| formula | space group | case | theory | remark | result |
|---|---|---|---|---|---|
| ZnPb₃S₄ | P4̄3m | - | MACE-MPA-0 (machine-learned potential) | without LO-TO splitting | highest phonon wavenumber at q = 0 (without LO–TO splitting) 231 cm⁻¹ |
| Cs2TaOBr5 | I4mm | at 4.5 GPa | ωB97X | - | theoretical band-gap energy 7.53 eV |
| CaCu | Pm-3m | - | mBEEF | - | density of electronic states g(E) within roughly 0.2 eV on either side of the Fermi level 0.780 states/eV per atom; mean carrier speed at the Fermi energy 5.996 10⁵ m/s |
| MoV₂CrN₄ | P3̄m1 | -1% biaxial strain in the (0001) plane | r²SCAN | - | a-axis lattice constant 2.728 Å; lattice parameter c 10.74 Å; mass per unit volume 7.341 g/cm^3; mean distance to the closest neighbouring atom 2.053 Å; minimum first-shell coordination distance d_min of V 2.038 Å; maximum first-shell V–neighbour separation r_max 2.039 Å |